DFT results

| Crystal | Case | Method | Remark | Binding energy (positive if bound) relative to interstitial F 7.2 Å into the bixbyite In2O3 (Fermi level at the VBM of bixbyite In2O3) [eV] |
|---|---|---|---|---|
| O vacancy–F complex near the amorphous Al$_{2}$O$_{3}$/bixbyite In$_{2}$O$_{3}$(001) interface | in bixbyite In$_{2}$O$_{3}$, 4.7 Å from interface 1 | DFT-HSE06 | one site in one model; not checked against measurements | 3.30 |